First-principles data

At the HSE level, the tetragonal LaIr$_{2}$GeP(100) surface [P4/nmm, tetragonal] (6.2 Å film) shows a calculated electronic band gap of 0.0 eV.
According to B3LYP, zinc-blende InSb [F-43m] has a calculated occupied-unoccupied gap of 0.731 eV.
At the PBEsol+U level, the cubic GdCu$_{2}$In(110) surface [Fm$\bar{3}$m, cubic] (9.3 Å film) (remark: doubtful: it includes the strain energy of another functional's geometry) shows a surface energy γ of 1.3 J m⁻².
According to r²SCAN, the orthorhombic Pb$_{4}$SnTe$_{5}$(100) surface [Immm, orthorhombic] (4.5 Å film) has a VBM depth below vacuum of 4.7 eV.
According to r²SCAN, orthorhombic Hf$_{2}$TiVO$_{8}$ [Pmmm, orthorhombic] has a calculated largest eigenvalue gap in the neighborhood of the Fermi level of 0.626 eV and a calculated occupied-unoccupied gap of 0.274 eV.
According to HSE, Mg2SiGePAs3 [P1] has a V/N of 23 Å^3/atom.
At the MACE-MPA-0 (machine-learned potential) level, the tetragonal NbNi$_{8}$(100) surface [I4/mmm, tetragonal] (3.7 Å film) shows a surface energy γ of 2.2 J m⁻².
According to MACE-MPA-0 (machine-learned potential), monoclinic LaLuCu$_{2}$O$_{5}$ [Cm, monoclinic] has a bulk modulus B of 121 GPa.
According to GGA-PBEsol, trigonal Ni$_{2}$Zn$_{2}$Ge [P$\bar{3}$m1, trigonal] has a bulk modulus B of 141 GPa.
According to r²SCAN, tetragonal CaNi$_{2}$Cu$_{4}$ [I4/mmm, tetragonal] has a V/N of 13 Å^3/atom.
According to BEEF-vdW, the hexagonal ZrPo(10$\bar{1}$0) surface [P6$_{3}$/mmc, hexagonal] (13.0 Å film) has a density of states within about 0.2 eV of the Fermi energy of 0.538 states/eV per atom.
According to PET-MAD-S 1.6 (machine-learned potential), a neutral Ca vacancy in Ca2Zn7Ga [P-4m2] (30-atom cell, from the pure elements) has a defect formation energy of 3.2 eV.